Simulation summary

Hg3MoN4 (Pmn21, orthorhombic) / PBEsol / volume 16 Å³ per atom
RbAlSbH (R3m) / AK13 / mean electronic relative permittivity 5.246 / long-wavelength refractive index (mean over directions) 2.290
Sn2PbSi (R3m, rhombohedral), same cell size and shape as Sn2GeSi / PBEsol / density of states within about 0.2 eV of the Fermi level 0.207 states/eV per atom
Ta5Rh (P4/mmm, tetragonal) / PBEsol / resistivity at 300 K 19 μΩ cm